Calculated properties

Ga<sub>2</sub>O<sub>3</sub> with an amorphous structure, Ga atom (neighbours O at 1.84, 1.84 and 1.85 Å; nearest metal Ga at 3.03 Å; 1.67 Å from the defect) with the most spin in its sphere at an O vacancy (charge +1; the missing O was bonded to 3 Ga; nearest metals Ga at 1.7 Å, Ga at 1.9 Å, Ga at 2.1 Å, Ga at 3.0 Å and Ga at 3.5 Å) | r²SCAN (remark: not checked against measurements; a learned potential made the glass; this method's Ga and In couplings were 30 to 70% too small in two measured radicals; the isotropic part lacks core polarization; this form is never the stable one in HSE06) | Ga-69 isotropic HFCC: 1726 MHz | principal value of A(⁶⁹Ga) with the smallest magnitude: 1662 MHz | ⁶⁹Ga hyperfine coupling A<sub>yy</sub> (intermediate-magnitude principal value): 1665 MHz | principal ⁶⁹Ga hyperfine coupling constant of largest magnitude: 1851 MHz
amorphous Ga-Zn oxide (Ga:Zn = 5:1), Ga atom (neighbours O at 1.86, 1.86, 1.88 and 1.89 Å; nearest metal Ga at 2.94 Å; 4.07 Å from the defect) at an O vacancy holding two H (charge +1; as one H on metal and a hydroxyl; the missing O was bonded to 3 Ga; nearest metals Ga at 1.8 Å, Ga at 1.9 Å, Ga at 2.3 Å, Zn at 2.8 Å and Ga at 3.0 Å) | HSE06 on r2SCAN geometries (remark: not checked against measurements; a learned potential made the glass; this method's Ga and In couplings were 30 to 70% too small in two measured radicals; the isotropic part lacks core polarization; this form is never the stable one in HSE06) | Ga-69 isotropic HFCC: 35.2 MHz | principal value of A(⁶⁹Ga) with the smallest magnitude: 33.8 MHz | ⁶⁹Ga hyperfine coupling A<sub>yy</sub> (intermediate-magnitude principal value): 34.3 MHz | principal ⁶⁹Ga hyperfine coupling constant of largest magnitude: 37.3 MHz
low-density a-InGaZnO<sub>4</sub> (ρ = 5.24 g/cm³), Ga atom (neighbours O at 1.82, 1.85 and 1.87 Å; nearest metal Zn at 2.81 Å; 1.49 Å from the defect) with the most spin in its sphere at an O vacancy (charge +1; the missing O was bonded to 1 In, 1 Ga and 1 Zn; nearest metals Ga at 1.5 Å, Zn at 2.0 Å, In at 2.4 Å, Zn at 3.0 Å and In at 3.6 Å) | r²SCAN (remark: not checked against measurements; a learned potential made the glass; this method's Ga and In couplings were 30 to 70% too small in two measured radicals; the isotropic part lacks core polarization; this form is never the stable one in HSE06) | Ga-69 isotropic HFCC: 1505 MHz | principal value of A(⁶⁹Ga) with the smallest magnitude: 1440 MHz | ⁶⁹Ga hyperfine coupling A<sub>yy</sub> (intermediate-magnitude principal value): 1443 MHz | principal ⁶⁹Ga hyperfine coupling constant of largest magnitude: 1633 MHz
amorphous mixed oxide of indium, gallium and zinc in the atomic proportions 1:3:2, Ga atom (neighbours O at 1.82, 1.84, 1.84 and 1.86 Å; nearest metal Zn at 2.99 Å; 4.49 Å from the defect) at an O vacancy (charge +1; the missing O was bonded to 2 Ga and 2 Zn; nearest metals Zn at 1.6 Å, Ga at 1.8 Å, Ga at 2.3 Å, Zn at 2.4 Å and Ga at 3.4 Å) | r²SCAN (remark: not checked against measurements; a learned potential made the glass; this method's Ga and In couplings were 30 to 70% too small in two measured radicals; the isotropic part lacks core polarization; this form is never the stable one in HSE06) | Ga-69 isotropic HFCC: 49.4 MHz | principal value of A(⁶⁹Ga) with the smallest magnitude: 47.2 MHz | ⁶⁹Ga hyperfine coupling A<sub>yy</sub> (intermediate-magnitude principal value): 47.5 MHz | principal ⁶⁹Ga hyperfine coupling constant of largest magnitude: 53.5 MHz
indium gallium oxide (amorphous, 1 In per 2 Ga), Ga atom (neighbours O at 1.82, 1.83 and 1.84 Å; nearest metal Ga at 2.99 Å; 1.98 Å from the defect) with the most spin in its sphere at an O vacancy (charge +1; the missing O was bonded to 3 Ga; nearest metals Ga at 2.0 Å, Ga at 2.1 Å, Ga at 2.4 Å, Ga at 2.8 Å and Ga at 3.3 Å) | HSE06 on r2SCAN geometries (remark: not checked against measurements; a learned potential made the glass; this method's Ga and In couplings were 30 to 70% too small in two measured radicals; the isotropic part lacks core polarization; this form is never the stable one in HSE06) | Ga-69 isotropic HFCC: 1522 MHz | principal value of A(⁶⁹Ga) with the smallest magnitude: 1462 MHz | ⁶⁹Ga hyperfine coupling A<sub>yy</sub> (intermediate-magnitude principal value): 1466 MHz | principal ⁶⁹Ga hyperfine coupling constant of largest magnitude: 1639 MHz
amorphous Ga-Zn oxide (Ga:Zn = 1:1), Ga atom (neighbours O at 1.82, 1.84, 1.84 and 1.95 Å; nearest metal Ga at 2.89 Å; 3.9 Å from the defect) at an O vacancy (charge +1; the missing O was bonded to 2 Ga and 1 Zn; nearest metals Ga at 1.8 Å, Zn at 2.0 Å, Ga at 2.7 Å, Ga at 3.5 Å and Ga at 3.6 Å) | LAK on r2SCAN geometries (remark: not checked against measurements; a learned potential made the glass; the isotropic part lacks core polarization; this form is never the stable one in HSE06) | Ga-69 isotropic HFCC: 14.9 MHz | principal value of A(⁶⁹Ga) with the smallest magnitude: 14.2 MHz | ⁶⁹Ga hyperfine coupling A<sub>yy</sub> (intermediate-magnitude principal value): 15.0 MHz | principal ⁶⁹Ga hyperfine coupling constant of largest magnitude: 15.5 MHz
amorphous Ga-Zn oxide (Ga:Zn = 2:1), Ga atom (neighbours O at 1.76, 1.88 and 1.89 Å; nearest metal Ga at 2.88 Å; 1.39 Å from the defect) with the most spin in its sphere at an O vacancy (charge +1; the missing O was bonded to 2 Ga and 1 Zn; nearest metals Ga at 1.4 Å, Ga at 1.8 Å, Zn at 2.6 Å, Ga at 3.5 Å and Zn at 3.6 Å) | r²SCAN (remark: not checked against measurements; a learned potential made the glass; this method's Ga and In couplings were 30 to 70% too small in two measured radicals; the isotropic part lacks core polarization; this form is never the stable one in HSE06) | Ga-69 isotropic HFCC: 958 MHz | principal value of A(⁶⁹Ga) with the smallest magnitude: 900 MHz | ⁶⁹Ga hyperfine coupling A<sub>yy</sub> (intermediate-magnitude principal value): 901 MHz | principal ⁶⁹Ga hyperfine coupling constant of largest magnitude: 1071 MHz
indium gallium oxide (amorphous, 1 In per 5 Ga), Ga atom (neighbours O at 1.84, 1.84, 1.86 and 1.89 Å; nearest metal Ga at 2.92 Å; 4.32 Å from the defect) at an O vacancy (charge +1; the missing O was bonded to 1 In and 2 Ga; nearest metals Ga at 1.8 Å, In at 2.0 Å, Ga at 2.5 Å, Ga at 3.4 Å and Ga at 3.5 Å) | HSE06 on r2SCAN geometries (remark: not checked against measurements; a learned potential made the glass; this method's Ga and In couplings were 30 to 70% too small in two measured radicals; the isotropic part lacks core polarization) | Ga-69 isotropic HFCC: 99.0 MHz | principal value of A(⁶⁹Ga) with the smallest magnitude: 95.0 MHz | ⁶⁹Ga hyperfine coupling A<sub>yy</sub> (intermediate-magnitude principal value): 95.0 MHz | principal ⁶⁹Ga hyperfine coupling constant of largest magnitude: 105 MHz
amorphous In-Ga-Zn oxide (In:Ga:Zn = 1:3:6), Ga atom (neighbours O at 1.80, 1.83, 1.84 and 1.90 Å; nearest metal Zn at 2.77 Å; 3.07 Å from the defect) at an O vacancy (charge +1; the missing O was bonded to 1 Ga and 3 Zn; nearest metals Zn at 2.1 Å, Zn at 2.2 Å, Zn at 2.5 Å, Ga at 2.5 Å and Ga at 3.1 Å) | LAK on r2SCAN geometries (remark: not checked against measurements; a learned potential made the glass; the isotropic part lacks core polarization; this form is never the stable one in HSE06) | Ga-69 isotropic HFCC: 36.7 MHz | principal value of A(⁶⁹Ga) with the smallest magnitude: 31.1 MHz | ⁶⁹Ga hyperfine coupling A<sub>yy</sub> (intermediate-magnitude principal value): 32.3 MHz | principal ⁶⁹Ga hyperfine coupling constant of largest magnitude: 46.8 MHz
amorphous mixed oxide of indium, gallium and zinc in the atomic proportions 1:2:1, Ga atom (neighbours O at 1.87, 1.91 and 1.92 Å; nearest metal Zn at 2.99 Å; 1.64 Å from the defect) with the most spin in its sphere at an O vacancy (charge +1; the missing O was bonded to 2 Ga and 1 Zn; nearest metals Ga at 1.6 Å, Zn at 2.6 Å, Ga at 2.7 Å, Ga at 2.9 Å and Ga at 3.1 Å) | r²SCAN (remark: not checked against measurements; a learned potential made the glass; this method's Ga and In couplings were 30 to 70% too small in two measured radicals; the isotropic part lacks core polarization; this form is never the stable one in HSE06) | Ga-69 isotropic HFCC: 3134 MHz | principal value of A(⁶⁹Ga) with the smallest magnitude: 3062 MHz | ⁶⁹Ga hyperfine coupling A<sub>yy</sub> (intermediate-magnitude principal value): 3063 MHz | principal ⁶⁹Ga hyperfine coupling constant of largest magnitude: 3278 MHz
amorphous In-Ga-Zn oxide (In:Ga:Zn = 1:1:2), Ga atom (neighbours O at 1.82, 1.82, 1.86 and 1.88 Å; nearest metal Ga at 2.99 Å; 4.59 Å from the defect) at an O vacancy (charge +1; the missing O was bonded to 1 In, 1 Ga and 1 Zn; nearest metals Ga at 1.6 Å, In at 2.0 Å, Zn at 2.4 Å, Zn at 3.2 Å and Zn at 3.3 Å) | HSE06 on r2SCAN geometries (remark: not checked against measurements; a learned potential made the glass; this method's Ga and In couplings were 30 to 70% too small in two measured radicals; the isotropic part lacks core polarization; this form is never the stable one in HSE06) | Ga-69 isotropic HFCC: 24.2 MHz | principal value of A(⁶⁹Ga) with the smallest magnitude: 22.9 MHz | ⁶⁹Ga hyperfine coupling A<sub>yy</sub> (intermediate-magnitude principal value): 23.6 MHz | principal ⁶⁹Ga hyperfine coupling constant of largest magnitude: 26.2 MHz
amorphous mixed oxide of indium, gallium and zinc in the atomic proportions 3:2:1, Ga atom (neighbours O at 1.80, 1.80 and 1.87 Å; nearest metal In at 2.99 Å; 2.08 Å from the defect) at an O vacancy (charge +1; the missing O was bonded to 1 In and 2 Ga; nearest metals Ga at 1.8 Å, Ga at 2.1 Å, In at 2.6 Å, Ga at 3.3 Å and Zn at 3.6 Å) | r²SCAN (remark: not checked against measurements; a learned potential made the glass; it may ionize in a larger cell; this method's Ga and In couplings were 30 to 70% too small in two measured radicals; the isotropic part lacks core polarization; this form is never the stable one in HSE06) | Ga-69 isotropic HFCC: 344 MHz | principal value of A(⁶⁹Ga) with the smallest magnitude: 325 MHz | ⁶⁹Ga hyperfine coupling A<sub>yy</sub> (intermediate-magnitude principal value): 328 MHz | principal ⁶⁹Ga hyperfine coupling constant of largest magnitude: 379 MHz